{"formula": "tetragonal La3BiCu2O8", "sg": "P4mm", "xc": "r²SCAN+U", "La 5d orbital occupancy per atom": 1.2, "VBM-referenced center of mass of the occupied La 5d partial DOS [eV]": -2.39, "La 4f orbital occupancy per atom": 0.2, "VBM-referenced center of mass of the occupied La 4f partial DOS [eV]": -1.33, "Bi 6s orbital occupancy per atom": 1.8, "VBM-referenced center of mass of the occupied Bi 6s partial DOS [eV]": -8.03}
{"formula": "orthorhombic Pt5Cu2Sn", "sg": "Pbam", "xc": "r2SCAN meta-GGA", "Sn 5p orbital occupancy per atom": 2.7, "tin 5p band centre (filled states only, Fermi level at zero) [eV]": -4.94}
{"formula": "orthorhombic PdPtCuAl", "sg": "Pmmm", "xc": "r2SCAN meta-GGA", "Al 3p orbital occupancy per atom": 2.1, "aluminum 3p band centre (filled states only, Fermi level at zero) [eV]": -4.75}
{"formula": "trigonal Pt3Sb2", "sg": "P-3m1", "xc": "r2SCAN meta-GGA", "Pt 5d orbital occupancy per atom": 9.1, "platinum 5d band centre (filled states only, Fermi level at zero) [eV]": -3.59, "Sb 5s orbital occupancy per atom": 1.7, "antimony 5s band centre (filled states only, Fermi level at zero) [eV]": -10.04, "Sb 5p orbital occupancy per atom": 3.1, "antimony 5p band centre (filled states only, Fermi level at zero) [eV]": -4.65}
{"formula": "triclinic C13H12ClNO2", "sg": "P-1", "xc": "r²SCAN+rVV10", "N 2p orbital occupancy per atom": 3.5, "VBM-referenced center of mass of the occupied N 2p partial DOS [eV]": -3.46, "Cl 3p orbital occupancy per atom": 5.1, "VBM-referenced center of mass of the occupied Cl 3p partial DOS [eV]": -3.11}
{"formula": "rhombohedral CuSiO3·H2O", "sg": "R-3", "xc": "r²SCAN+U", "O 2p orbital occupancy per atom": 5.1, "VBM-referenced center of mass of the occupied O 2p partial DOS [eV]": -3.30}
{"formula": "trigonal Mn2RhTe6", "sg": "P-31m", "xc": "r²SCAN+rVV10", "Mn 3d orbital occupancy per atom": 5.5, "manganese 3d band centre (filled states only, Fermi level at zero) [eV]": -3.49, "Rh 4d orbital occupancy per atom": 8.3, "rhodium 4d band centre (filled states only, Fermi level at zero) [eV]": -2.75, "Te 5s orbital occupancy per atom": 1.9, "tellurium 5s band centre (filled states only, Fermi level at zero) [eV]": -11.47}
{"formula": "tetragonal Na2CeYF8", "sg": "I-4m2", "xc": "r²SCAN+U", "Ce 5d orbital occupancy per atom": 0.9, "VBM-referenced center of mass of the occupied Ce 5d partial DOS [eV]": -6.46, "Ce 4f orbital occupancy per atom": 1.2, "VBM-referenced center of mass of the occupied Ce 4f partial DOS [eV]": -0.39, "Y 4d orbital occupancy per atom": 0.9, "VBM-referenced center of mass of the occupied Y 4d partial DOS [eV]": -6.48}
{"formula": "orthorhombic UCm3O7", "sg": "Cmcm", "xc": "r²SCAN+U", "per-atom curium 5f orbital population (occupied states)": 7.1, "occupied Cm 5f band center relative to the VBM [eV]": -1.27, "O 2p orbital occupancy per atom": 4.7, "VBM-referenced center of mass of the occupied O 2p partial DOS [eV]": -3.10}
{"formula": "triclinic C26H32B2N2P2", "sg": "P-1", "xc": "r²SCAN+rVV10", "P 3p orbital occupancy per atom": 2.5, "VBM-referenced center of mass of the occupied P 3p partial DOS [eV]": -3.85, "N 2p orbital occupancy per atom": 3.6, "VBM-referenced center of mass of the occupied N 2p partial DOS [eV]": -2.93}
{"formula": "tetragonal Rh4IrGa5", "sg": "P4/mmm", "xc": "r2SCAN meta-GGA", "Ga 4p orbital occupancy per atom": 2.1, "gallium 4p band centre (filled states only, Fermi level at zero) [eV]": -5.14}
{"formula": "orthorhombic Ca7SnGe2N2", "sg": "Cmmm", "xc": "r2SCAN meta-GGA", "Ge 4p orbital occupancy per atom": 3.5, "germanium 4p band centre (filled states only, Fermi level at zero) [eV]": -1.97, "N 2p orbital occupancy per atom": 4.9, "nitrogen 2p band centre (filled states only, Fermi level at zero) [eV]": -1.95}